BeSiAs2 in Pna21 was studied in TASK, where its average electron effective mass equals 0.34 mₑ. Within MACE-MPA-0 (machine-learned potential), Ba2WO5 in C2/c is found to have a Hill-averaged shear modulus GH of 37.72 GPa, a Hill-averaged Young's modulus of 97.35 GPa, a highest Γ-point phonon frequency of the simulation cell of 795.3 cm^-1, a ν (Hill average) of 0.290, a polycrystalline P-wave velocity of 4.434 km s⁻¹ and a vt (polycrystal) of 2.410 km s⁻¹. ZrPd3Au2 in Cmmm was studied in RPA@PBEsol (remark: doubtful: it includes the strain energy of another functional's geometry), where its formation enthalpy equals -0.59 eV per atom. Within HSE12s, Sc6AlN7 in Immm (-0.8% biaxial strain in the (001) plane) is found to have a cell volume per atom of 10.7 Å3/atom. Ba6TiO8 in Fm-3m was studied in PET-MAD-S 1.6+D3(BJ) (machine-learned potential), where its cell volume per atom equals 19.9 Å3/atom. Within hybrid DFT (HSE06), Ga4AlSb5 in Imm2 (+2.25% [001]/[010] shear strain) is found to have a computed Eg of 0.90 eV. In the lab, Al0.2Ga0.8Sb (alloy, F-43m) shows a band gap of 0.94 eV (300 K, cast ingot, p-type 8.6e17 to 2.8e18 cm-3, optical). Within DFT (r2SCAN), VTa4 in R-3m is found to have an out-of-plane (c-axis) ρλ product of 5.214 10⁻¹⁶ Ω m². Within DFT (r2SCAN), CaScB4 in P6/mmm is found to have a formation enthalpy of -0.57 eV per atom. Within DFT (PBEsol), Ti3Nb2Cu in P4/mmm is found to have a DOS near EF (about ±0.2 eV) of 1.448 states/eV per atom, a direction-averaged Drude plasma frequency of 5.066 eV, a ħω_p,ab of 5.812 eV, a Drude plasma frequency for light polarized along c of 3.070 eV, a direction-averaged resistivity scaling figure of merit (ρ0λ) of 6.576 10⁻¹⁶ Ω m² and a product of resistivity and electron mean free path in the ab plane of 5.027 10⁻¹⁶ Ω m². CdIn4Sb4Se in R3m was studied in hybrid DFT (HSE06), where its formation enthalpy equals -0.32 eV per atom. PbTe in P63/mmc (+1.6% uniaxial strain along [11-20]) was studied in GAM, where its lowest optical phonon frequency at Γ (imaginary shown as negative) equals -55.91 cm^-1. Within hybrid DFT (HSE06), Ba2SSe in P4/mmm is found to have a computed min. direct gap of 2.984 eV.